Simulation summary

otherwise H-covered Si(001)-2×1 with rebonded SB steps, reaction GeCl4(g) → GeCl3* + Cl* (dissociative adsorption) at two neighbouring rebonded atoms at a step's foot (bare Si and bare Si), 4.73 nm² cell; transition-state theory on rev-vdW-DF2//r2SCAN+rVV10 (remark: r2SCAN+rVV10 missed its lab check on barriers; a lower path may exist); common logarithm of the barrier-crossing frequency per free site, in s⁻¹, from the gas at 1 Torr and 400 °C: 4.1; common logarithm of the barrier-crossing frequency per free site, in s⁻¹, from the gas at 1 Torr and 600 °C: 3.6; common logarithm of the barrier-crossing frequency per free site, in s⁻¹, from the gas at 1 Torr and 800 °C: 3.4; common logarithm of the barrier-crossing frequency per free site, in s⁻¹, from the gas at 1 Torr and 1000 °C: 3.2
clean Si(001)-2×1, reaction SiH4(g) → SiH3* + H* (dissociative adsorption; SiH3 goes to the Ge atom and H to the Si atom) at neighbouring atoms of two dimers in one row (bare Si and bare Ge), 2.36 nm² cell; transition-state theory on HSE06-D3(BJ)//r2SCAN+rVV10 (remark: r2SCAN+rVV10 missed its lab check on barriers; a state with two lone dangling bonds may have a lower, spin-polarized form); common logarithm of the barrier-crossing frequency per free site, in s⁻¹, from the gas at 1 Torr and 400 °C: 2.0; common logarithm of the barrier-crossing frequency per free site, in s⁻¹, from the gas at 1 Torr and 600 °C: 2.3; common logarithm of the barrier-crossing frequency per free site, in s⁻¹, from the gas at 1 Torr and 800 °C: 2.5; common logarithm of the barrier-crossing frequency per free site, in s⁻¹, from the gas at 1 Torr and 1000 °C: 2.7; log10 k (s⁻¹) for barrier crossing from the adsorbed state, 400 °C: 7.9; log10 k (s⁻¹) for barrier crossing from the adsorbed state, 600 °C: 8.9
H-terminated Ge(001)-(2×1) except at the reaction site, reaction SiH3Cl(g) → SiH2Cl* + H* (dissociative adsorption) at the two atoms of one dimer (bare Ge and bare Ge), in-plane supercell area 2.56 nm²; transition-state theory on HSE06-D3(BJ)//r2SCAN+rVV10 (remark: r2SCAN+rVV10 missed its lab check on barriers); common logarithm of the barrier-crossing frequency per free site, in s⁻¹, from the gas at 1 Torr and 300 °C: 2.1; common logarithm of the barrier-crossing frequency per free site, in s⁻¹, from the gas at 1 Torr and 400 °C: 2.1; common logarithm of the barrier-crossing frequency per free site, in s⁻¹, from the gas at 1 Torr and 500 °C: 2.1; log10 k (s⁻¹) for barrier crossing from the adsorbed state, 300 °C: 8.3; log10 k (s⁻¹) for barrier crossing from the adsorbed state, 400 °C: 8.8; log10 k (s⁻¹) for barrier crossing from the adsorbed state, 500 °C: 9.2
α-cristobalite SiO2(101) with 4.9 single silanols per nm², etch step (*O)3Si(NH2) + H2O(g) → (*O)3Si(OH) + NH3(g) (H2O replacing NH2), 1.63 nm² cell; transition-state theory on HSE06-D3(BJ)//r2SCAN+rVV10 with a ωB97M-V cluster correction (remark: r2SCAN+rVV10 missed its lab check on barriers); log10 of the elementary-step rate per free surface site in s⁻¹ from the gas at p = 1 Torr and T = 25 °C: -11.8; log10 of the elementary-step rate per free surface site in s⁻¹ from the gas at p = 1 Torr and T = 250 °C: -5.6; log10 of the elementary-step rate per free surface site in s⁻¹ from the gas at p = 1 Torr and T = 600 °C: -2.2; log₁₀ of the surface reaction rate constant k (s⁻¹) from the adsorbed state at 25 °C: -11.3; log₁₀ of the surface reaction rate constant k (s⁻¹) from the adsorbed state at 250 °C: -0.7; log₁₀ of the surface reaction rate constant k (s⁻¹) from the adsorbed state at 600 °C: 5.0
amorphous Al2O3 with 7.2×10¹⁴ F atoms/cm², ligand transfer F* + Hhfac → hfac* + HF, which hands hfac to a top Al atom (originally bonded to 2 O and 2 F), 1.11 nm² slab cell; transition-state theory on rev-vdW-DF2//r2SCAN+rVV10 (remark: r2SCAN+rVV10 missed its lab check on barriers; a lower path may exist; one patch of a glass that a learned potential made; the barrier may be largely the molecule's release from another site; the surface is metastable, as it has a lower form); log10 of the gas-surface reaction rate per open site in s⁻¹ at 1 Torr and 150 °C, gas phase as the initial state: -1.5; log10 of the gas-surface reaction rate per open site in s⁻¹ at 1 Torr and 250 °C, gas phase as the initial state: -1.4; log10 of the gas-surface reaction rate per open site in s⁻¹ at 1 Torr and 350 °C, gas phase as the initial state: -1.3; log10 k (k in s⁻¹) at 150 °C, starting from the adsorbed state: -1.0; log10 k (k in s⁻¹) at 250 °C, starting from the adsorbed state: 1.6; log10 k (k in s⁻¹) at 350 °C, starting from the adsorbed state: 3.4
(001) facet of SnF4, ligand transfer F* + TiCl4 → Cl* + TiFCl3, which hands Cl to a top Sn atom (originally bonded to 6 F), 1.65 nm² slab cell; transition-state theory on ωB97M-V//r2SCAN+rVV10 (remark: r2SCAN+rVV10 missed its lab check on barriers); log10 of the gas-surface reaction rate per open site in s⁻¹ at 1 Torr and 150 °C, gas phase as the initial state: 0.7; log10 of the gas-surface reaction rate per open site in s⁻¹ at 1 Torr and 250 °C, gas phase as the initial state: 0.6; log10 of the gas-surface reaction rate per open site in s⁻¹ at 1 Torr and 350 °C, gas phase as the initial state: 0.6; log10 k (k in s⁻¹) at 150 °C, starting from the adsorbed state: 7.6; log10 k (k in s⁻¹) at 250 °C, starting from the adsorbed state: 8.4; log10 k (k in s⁻¹) at 350 °C, starting from the adsorbed state: 8.9
otherwise hydrogen-covered Si0.75Ge0.25(001)-(2×1) surface, reaction SiHCl3(g) → SiHCl2* + Cl* (dissociative adsorption) at the two atoms of one dimer (bare Si and bare Si), in-plane supercell area 2.41 nm²; transition-state theory on r2SCAN+rVV10 (remark: this method missed its lab check on barriers; one random arrangement of the alloy); common logarithm of the barrier-crossing frequency per free site, in s⁻¹, from the gas at 1 Torr and 400 °C: 1.8; common logarithm of the barrier-crossing frequency per free site, in s⁻¹, from the gas at 1 Torr and 600 °C: 1.7; common logarithm of the barrier-crossing frequency per free site, in s⁻¹, from the gas at 1 Torr and 800 °C: 1.7; common logarithm of the barrier-crossing frequency per free site, in s⁻¹, from the gas at 1 Torr and 1000 °C: 1.7; log10 k (s⁻¹) for barrier crossing from the adsorbed state, 400 °C: 10.4; log10 k (s⁻¹) for barrier crossing from the adsorbed state, 600 °C: 10.7
β-Si3N4 (0001) surface with NH2 and NH densities of 6.0 and 6.0 nm⁻², respectively, reaction N-Si(SiCl3)Cl2* + NH3 → N-Si(SiCl3)Cl(NH2)* + HCl (co-reactant's ligand exchange; following N-H* + Si2Cl6 → N-Si(SiCl3)Cl2* + HCl; the grafted Si is bonded to one NH of the surface; SiCl3 = trichlorosilyl), in-plane supercell area 1.50 nm²; transition-state theory on RPBE//r2SCAN+rVV10 (remark: r2SCAN+rVV10 missed its lab check on barriers; the products lie above the transition state; the saddle may be that of another motion); common logarithm of the barrier-crossing frequency per free site, in s⁻¹, from the gas at 1 Torr and 100 °C: -5.7; common logarithm of the barrier-crossing frequency per free site, in s⁻¹, from the gas at 1 Torr and 200 °C: -3.9; common logarithm of the barrier-crossing frequency per free site, in s⁻¹, from the gas at 1 Torr and 300 °C: -2.7; common logarithm of the barrier-crossing frequency per free site, in s⁻¹, from the gas at 1 Torr and 400 °C: -1.9
fluorinated monoclinic ZrO2(-111), with 18.0 F per nm², ligand transfer F* + Hacac → acac* + HF, which hands acac to a top Zr atom (originally bonded to 5 F and 3 O), 1.33 nm² cell; transition-state theory on ωB97M-V//r2SCAN+rVV10 (remark: r2SCAN+rVV10 missed its lab check on barriers; the barrier may be largely the molecule's release from another site; the products lie above the transition state; the starting site has a lower form; the surface is metastable, as it has a lower form); log10 of the gas-surface reaction rate per open site in s⁻¹ at 1 Torr and 250 °C, gas phase as the initial state: 1.9; log10 of the gas-surface reaction rate per open site in s⁻¹ at 1 Torr and 350 °C, gas phase as the initial state: 1.5; log10 k (k in s⁻¹) at 150 °C, starting from the adsorbed state: 1.0; log10 k (k in s⁻¹) at 250 °C, starting from the adsorbed state: 3.1; log10 k (k in s⁻¹) at 350 °C, starting from the adsorbed state: 4.6
clean GaAs(001)-c(4×4)α, reaction SiH4(g) → SiH3* + H* (dissociative adsorption; SiH3 goes to the As atom and H to the Ga atom) at the two atoms of one dimer (bare Ga and bare As), the dimer is the middle one of its block, 1.28 nm² cell; transition-state theory on r2SCAN+rVV10 (remark: this method missed its lab check on barriers); common logarithm of the barrier-crossing frequency per free site, in s⁻¹, from the gas at 1 Torr and 400 °C: -2.7; common logarithm of the barrier-crossing frequency per free site, in s⁻¹, from the gas at 1 Torr and 550 °C: -1.6; common logarithm of the barrier-crossing frequency per free site, in s⁻¹, from the gas at 1 Torr and 700 °C: -0.8; log10 k (s⁻¹) for barrier crossing from the adsorbed state, 400 °C: 4.3; log10 k (s⁻¹) for barrier crossing from the adsorbed state, 550 °C: 5.7; log10 k (s⁻¹) for barrier crossing from the adsorbed state, 700 °C: 6.7
H-passivated Si(001)-2×1, except at the reaction site, with a single subsurface Ga atom just below that site, reaction Ge2H6(g) → GeH3* + GeH3* (dissociative adsorption) at the two atoms of one dimer (bare Si and bare Si), in-plane supercell area 2.36 nm²; transition-state theory on HSE06-D3(BJ)//r2SCAN+rVV10 (remark: r2SCAN+rVV10 missed its lab check on barriers); common logarithm of the barrier-crossing frequency per free site, in s⁻¹, from the gas at 1 Torr and 400 °C: 2.2; common logarithm of the barrier-crossing frequency per free site, in s⁻¹, from the gas at 1 Torr and 600 °C: 2.2; common logarithm of the barrier-crossing frequency per free site, in s⁻¹, from the gas at 1 Torr and 800 °C: 2.3; common logarithm of the barrier-crossing frequency per free site, in s⁻¹, from the gas at 1 Torr and 1000 °C: 2.3; log10 k (s⁻¹) for barrier crossing from the adsorbed state, 400 °C: 9.0; log10 k (s⁻¹) for barrier crossing from the adsorbed state, 600 °C: 9.8
bare Cu(100), etch step CH3Cl(g) → CH3 (on 2 Cu) + Cl (on 4 Cu) (CH3Cl breaking its C-Cl bond), 1.01 nm² cell; transition-state theory on RPBE//r2SCAN+rVV10 (remark: not checked against measurements); log10 of the gas-surface reaction rate per open site in s⁻¹ at 1 Torr and 25 °C, gas phase as the initial state: -11.5; log10 of the gas-surface reaction rate per open site in s⁻¹ at 1 Torr and 250 °C, gas phase as the initial state: -4.9; log10 of the gas-surface reaction rate per open site in s⁻¹ at 1 Torr and 600 °C, gas phase as the initial state: -1.2